DFT results

ScSrHO2 (No. 123) | r²SCAN | optical dielectric constant: 4.26 | min. optical phonon freq.: 25 cm^-1 | max. Gamma-point phonon frequency (incl. LO/TO splitting): 1839 cm^-1 | largest principal refractive index: 2.09 | max. principal BEC of Sc: 4.48 e